{"formula": "Mn6CoIr", "sg": "Cmmm", "xc": "DFT-r2SCAN", "site moments (Co) [μB]": 1.67, "site moments (Ir) [μB]": 0.27}
{"formula": "C12H14CoN4O6S2", "sg": "P2_1/c", "xc": "r²SCAN+rVV10", "site moments (Co) [μB]": 2.57}